r²SCAN run on CsKB8O12F2 in P321 finished: main component V_zz of the EFG tensor at Cs = 1.23 ×10²¹ V/m², η_Q(Cs) = 0.00, unsigned quadrupole coupling constant (QCC) of Cs = 0.102 MHz, highest NQR transition frequency for Cs = 0.022 MHz, main component V_zz of the EFG tensor at K = 1.68 ×10²¹ V/m², η_Q(K) = 0.00
r²SCAN run on Sr₂CaAlO₄F in Fmmm finished: main component V_zz of the EFG tensor at Ca = 2.41 ×10²¹ V/m², η_Q(Ca) = 0.15, unsigned quadrupole coupling constant (QCC) of Ca = 2.38 MHz, highest NQR transition frequency for Ca = 0.509 MHz, main component V_zz of the EFG tensor at Al = -1.67 ×10²¹ V/m², η_Q(Al) = 0.28
r²SCAN run on Pt₅Cu₆Zn in Immm finished: main component V_zz of the EFG tensor at Zn = 5.83 ×10²¹ V/m², η_Q(Zn) = 0.28, unsigned quadrupole coupling constant (QCC) of Zn = 17.2 MHz, highest NQR transition frequency for Zn = 5.08 MHz
r2SCAN+U run on Ba₂NiReO₆ in Fm-3m finished: main component V_zz of the EFG tensor at Ba = 0.00 ×10²¹ V/m², main component V_zz of the EFG tensor at Ni = 0.00 ×10²¹ V/m², main component V_zz of the EFG tensor at Re = 0.00 ×10²¹ V/m², main component V_zz of the EFG tensor at O = 5.10 ×10²¹ V/m², η_Q(O) = 0.00, unsigned quadrupole coupling constant (QCC) of O = 3.16 MHz
r²SCAN run on Mn₂Pd₉Ag in P4/mmm finished: main component V_zz of the EFG tensor at Mn = -0.35 ×10²¹ V/m², η_Q(Mn) = 0.00, unsigned quadrupole coupling constant (QCC) of Mn = 2.77 MHz, highest NQR transition frequency for Mn = 0.831 MHz
r²SCAN run on Pd₁₂Au₃In in P4/mmm finished: main component V_zz of the EFG tensor at In = -1.60 ×10²¹ V/m², η_Q(In) = 0.00, unsigned quadrupole coupling constant (QCC) of In = 29.8 MHz, highest NQR transition frequency for In = 4.97 MHz
r²SCAN run on YMg2Si2 in P4/mmm finished: main component V_zz of the EFG tensor at Si = 0.42 ×10²¹ V/m², η_Q(Si) = 0.00
r²SCAN run on Zr6Ir5Pd in P2/m finished: main component V_zz of the EFG tensor at Pd = -6.98 ×10²¹ V/m², η_Q(Pd) = 0.05, unsigned quadrupole coupling constant (QCC) of Pd = 111 MHz, highest NQR transition frequency for Pd = 33.4 MHz
r2SCAN+rVV10 run on Rb₂Ag₂SiS₄ in C2/c finished: main component V_zz of the EFG tensor at Si = -0.77 ×10²¹ V/m², η_Q(Si) = 0.60
r2SCAN+rVV10 run on C12H16MoO7P in P-1 finished: main component V_zz of the EFG tensor at Mo = -10.3 ×10²¹ V/m², η_Q(Mo) = 0.72, unsigned quadrupole coupling constant (QCC) of Mo = 5.50 MHz, highest NQR transition frequency for Mo = 1.52 MHz, main component V_zz of the EFG tensor at P = -10.7 ×10²¹ V/m², η_Q(P) = 0.11
r²SCAN run on PdTeSe₂ in P2/c finished: main component V_zz of the EFG tensor at Te = -65.0 ×10²¹ V/m², η_Q(Te) = 0.60, main component V_zz of the EFG tensor at Se = 11.1 ×10²¹ V/m², η_Q(Se) = 0.61
r²SCAN run on Sc₆AlBi₂ in P-62m finished: main component V_zz of the EFG tensor at Al = -2.54 ×10²¹ V/m², η_Q(Al) = 0.00, unsigned quadrupole coupling constant (QCC) of Al = 9.01 MHz, highest NQR transition frequency for Al = 2.70 MHz, main component V_zz of the EFG tensor at Bi = 6.10 ×10²¹ V/m², η_Q(Bi) = 0.00
r2SCAN+rVV10 run on C8H4CuN4NiS4 in P42/mmc finished: main component V_zz of the EFG tensor at H = 2.85 ×10²¹ V/m², η_Q(H) = 0.11, unsigned quadrupole coupling constant (QCC) of H = 0.197 MHz, highest NQR transition frequency for H = 0.153 MHz, main component V_zz of the EFG tensor at S = 16.9 ×10²¹ V/m², η_Q(S) = 0.23
r²SCAN run on Ra₂SrTeO₆ in Fm-3m finished: main component V_zz of the EFG tensor at Ra = 0.00 ×10²¹ V/m², main component V_zz of the EFG tensor at Sr = 0.00 ×10²¹ V/m², main component V_zz of the EFG tensor at Te = 0.00 ×10²¹ V/m², main component V_zz of the EFG tensor at O = 9.53 ×10²¹ V/m², η_Q(O) = 0.00, unsigned quadrupole coupling constant (QCC) of O = 5.90 MHz
r²SCAN run on BaSr₂F₈ in Immm finished: main component V_zz of the EFG tensor at Ba = -13.2 ×10²¹ V/m², η_Q(Ba) = 0.08, unsigned quadrupole coupling constant (QCC) of Ba = 75.3 MHz, highest NQR transition frequency for Ba = 37.7 MHz, main component V_zz of the EFG tensor at Sr = -3.07 ×10²¹ V/m², η_Q(Sr) = 0.19
r²SCAN run on perovskite-type ErRh₃B finished: main component V_zz of the EFG tensor at Er = 0.00 ×10²¹ V/m², main component V_zz of the EFG tensor at Rh = -3.80 ×10²¹ V/m², η_Q(Rh) = 0.00, main component V_zz of the EFG tensor at B = 0.00 ×10²¹ V/m²